DFT results

rutile TiO2 with 1 Ti replaced by Sr and 2 O by F in a supercell of 16 formula units, lowest arrangement found, stress-free, space group P1, the ideal rutile cell's axes a ≤ b by DFT (PBEsol) (remark: the same calculation in PBEsol on the r2SCAN+rVV10 structure missed its lab check; the rutile cell can't hold a distortion that may lower it) => optical dielectric constant along the a axis 6.37, bb component of the electronic dielectric tensor 6.29, c-axis electronic dielectric constant 7.47
free-standing 1H-WS2 monolayer with one top-face S monovacancy and a single C atom on the sheet by rev-vdW-DF2 on r2SCAN+rVV10 geometries (remark: barely checked against measurements) => binding energy at the most stable site (relative to the free atom, positive if bound) 7.14 eV